| Formula | Space group | Method | Magnetic moment [Bohr magnetons per atom] |
|---|---|---|---|
| Gd₂NpN₄ | Pbam | DFT-r2SCAN | 0.00 |